With r2SCAN, we obtain for tetragonal Sr2AgIn7 (No. 115) a CIELAB lightness L* of 82, an a* of 4, a color parameter b* of -4 and a CIELAB chroma C* of 6. With r2SCAN, we obtain for hexagonal LaRh4Cu (No. 187) a shear modulus G of 69.6 GPa, a Young modulus of 184 GPa, a Poisson ratio of 0.32, a theoretical density of 10 g/cm³, a K of 173 GPa and a universal anisotropy of 0.15. Calculations on cubic La4MgRu (No. 216) with r2SCAN yield a bare intraband plasma frequency ħω_p of 1.29 eV, a ħω of the lowest plasmon of 10.19 eV, a plasmonic quality factor −ε_1/ε_2 at 633 nm of 0.41, a solar-weighted absorptance of an optically thick sample of 35 %, a light transmittance τ_v of a 10 nm layer of 23 % and a mean interband ε″ (800–2500 nm) of 57. With r2SCAN, we obtain for CaZn (Cmcm) a partial DOS of Ca 3d states at E_F per eV and Ca atom of 0.74 and a partial DOS of Zn 3d states at E_F per eV and Zn atom of 0.005.